A Ta_Nb center in tetragonal copper niobium selenide (space group P-42m) (ε_biaxial = -3%, strain plane (001) in the ordered-cell basis, doping level 1/4) was studied in rev-vdW-DF2 (remark: doubtful: it includes the strain energy of another functional's geometry), where its ΔE_sub equals 0.00 eV.
Within PBE, a P_Te center in trigonal WMoSe3Te (space group P3m1) (1 out of 4) (remark: doubtful: it includes the strain energy of another functional's geometry) is found to have a ΔE_sub of 0.20 eV.
Within PBE, a Si_Ga center in trigonal aluminum indium gallium antimonide (Al2InGa3Sb6) (space group P31m) (1 out of 9) (remark: doubtful: it includes the strain energy of another functional's geometry) is found to have a ΔE_sub of 1.12 eV.
Within PBEsol, a Co_Cu center in tetragonal intermetallic AlCu (space group P4/mmm) (1-in-16 doping, with +1.5% equibiaxial strain parallel to (001)) is found to have a ΔE_sub of -1.39 eV.
A Bi_Ge center (next to 6 Li) in hexagonal lithium strontium hafnium germanide (Li2SrHfGe2) (space group P-62m) (1 out of 12) was studied in RPBE (remark: doubtful: it includes the strain energy of another functional's geometry), where its ΔE_sub equals -0.18 eV.
Zr substituting for Hf (site 2 of 3) in HfTiN2 (space group P3m1) (1 in 12) was studied in PET-OMAD-S (machine-learned potential), where its ΔE_sub equals -0.04 eV.
Within MACE-MPA-0+D3(BJ) (machine-learned potential), a Sb_Ge center (site 2 of 3) in monoclinic Ge3Si3N8 (space group Cc) (1 out of 6) is found to have a ΔE_sub of 2.86 eV.
A Cl_S center (next to 1 Hg and 3 Zn) in hexagonal mercury zinc sulfide (HgZnS2) (space group P63mc) (1 out of 16) was studied in LDA (remark: doubtful: it includes the strain energy of another functional's geometry), where its ΔE_sub equals 0.71 eV.
Within MACE-MPA-0 (machine-learned potential), an In_Si center (site 3 of 3) in orthorhombic Sn2Si3CGe4 (space group Imm2) (1 out of 9) is found to have a ΔE_sub of 0.49 eV.
Within rVV10, Ga substituting for Ge (3-fold site) in Cr3Ge2 (space group P-6m2) (1 in 12) (remark: doubtful: it includes the strain energy of another functional's geometry) is found to have a ΔE_sub of 0.03 eV.
In substituting for Mo in Nb2MoCN2 (space group P-6m2) (1 in 4) was studied in PBEsol (remark: doubtful: it includes the strain energy of another functional's geometry), where its ΔE_sub equals 4.11 eV.
Within PBE+D3(BJ), a Hg_Al center (site 4 of 5) in monoclinic indium aluminum phosphide (In3Al5P8) (space group Cm) (1 out of 10) (remark: doubtful: it includes the strain energy of another functional's geometry) is found to have a ΔE_sub of 2.30 eV.
Within r²SCAN+D3(BJ), C substituting for N (site 4 of 4) in α-Si3N4 (space group P31c) (1 in 16) (remark: doubtful: it includes the strain energy of another functional's geometry) is found to have a ΔE_sub of 3.96 eV.
Within PBE, a Sb_Ge center in trigonal Sn2CGe (space group P3m1) (1 out of 9) is found to have a ΔE_sub of 0.61 eV.
A C_N center (next to 3 La, 1 N and 3 Ti) in hexagonal lanthanum titanium molybdenum nitride (La2TiMoN4) (space group P-6m2) (1 out of 16) was studied in AM05 (remark: doubtful: it includes the strain energy of another functional's geometry), where its ΔE_sub equals 2.82 eV.
Within PBE, a Sn_In center in chalcopyrite copper indium diselenide (space group I-42d) (1 out of 8) (remark: doubtful: it includes the strain energy of another functional's geometry) is found to have a ΔE_sub of 0.93 eV.